First-principles data

## tetragonal Ag2Cu2InSn (I4mm)
PBEsol results
remark: without LO-TO splitting
highest optical phonon frequency at Γ: 182 1/cm

## cubic manganese monogermanide (P2_13)
PET-OMat-S (machine-learned potential) results
remark: without LO-TO splitting
highest optical phonon frequency at Γ: 290 1/cm

## trigonal BaLuPd2Ga2 (P-3m1)
HSE06 results
remark: without LO-TO splitting
highest optical phonon frequency at Γ: 179 1/cm

## tetragonal SrAg2Zn2 (I4/mmm)
r²SCAN results
a-axis length: 4.596 angstrom
unit-cell parameter c: 10.23 angstrom
mass density: 6.673 g/cc
average nearest-neighbor distance: 2.751 angstrom